{"formula": "cubic thorium(IV) oxide (ThO2)", "sg": "Fm-3m", "case": "[111] axis strained uniaxially by -0.75%", "xc": "GGA-PBEsol", "energy relative to the unstrained cell [meV/atom]": 0.592, "uniaxial stress, positive in tension [GPa]": -1.610}
{"formula": "cubic cadmium gallium oxide (CdGa2O4)", "sg": "Fd-3m", "case": "at the lattice parameters of CdIn2O4", "xc": "HSE06 hybrid DFT", "calculated smallest direct gap [eV]": 2.227}
{"formula": "BaP3", "sg": "C2/m", "xc": "GGA-PBEsol", "remark": "without LO-TO splitting", "top optical phonon [cm-1]": 443}
{"formula": "triclinic Zr3Se3S2Te", "sg": "P1", "xc": "HSE06 hybrid DFT", "calculated band gap [eV]": 0.94}
{"formula": "rhombohedral Li2TlAsI6", "sg": "R-3", "case": "under uniaxial strain of +2% in the [0001] direction, other dimensions fixed", "xc": "r²SCAN+SOC", "energy relative to the unstrained cell [meV/atom]": 0.673, "uniaxial stress, positive in tension [GPa]": 0.281}
{"formula": "rhombohedral LaNiZnAl", "sg": "R3m", "xc": "HSE12+SOC", "density of states within about 0.2 eV of the Fermi level [states/eV per atom]": 0.494, "mean Fermi velocity [10⁵ m/s]": 4.133}
{"formula": "orthorhombic TiAuAl", "sg": "Immm", "xc": "GGA-PBEsol", "volume [Å³/atom]": 15.9}
{"formula": "tetragonal Al3PSb2", "sg": "I-4m2", "case": "(110) biaxial strain, ε = +1%", "xc": "HSE06 hybrid DFT", "calculated smallest direct gap [eV]": 1.415}
{"formula": "monoclinic Li2TeIBr5", "sg": "Cm", "case": "[100] axis strained uniaxially by -1%", "xc": "r²SCAN+D3(BJ)", "volume [Å³/atom]": 28.8}
{"formula": "orthorhombic SrAgZn", "sg": "Imm2", "xc": "GGA-PBEsol", "volume [Å³/atom]": 23.6}
{"formula": "cubic YScF6", "sg": "Fm-3m", "xc": "HSE06 hybrid DFT", "remark": "doubtful", "hole mass (harmonic mean over directions) [m_e]": 3.925}
{"formula": "Al3BP3Sb", "sg": "Amm2", "xc": "r2SCAN meta-GGA", "volume [Å³/atom]": 20.1}